Cu4C4N4Se3S (R3m) was studied in TPSS (remark: doubtful: it includes the strain energy of another functional's geometry), where its formation energy referenced to the R3m phases of CuCNS and CuCNSe equals 1.347 meV per atom.